DFT results

* Ru, (0001) thin film, about 11 Å thick, with Ir for the outermost Ru: optB88-vdW work function 5.7 eV
* Si4CGe3 (Amm2, No. 38), neutral C antisite on the Si site (C(Si)) (next to 2 C), 32-atom cell, from the pure elements: PET-MAD-S 1.6 (machine-learned potential) defect formation energy 3.7 eV